DFT results

At the HSE06 hybrid DFT level, Hg3Zn5S6Te2 (P3m1) (-1% uniaxial strain along [0001]) shows a calculated minimum vertical band gap of 0.684 eV, a strain energy of 0.695 meV atom⁻¹ and a uniaxial stress σ (positive in tension) of -0.913 GPa.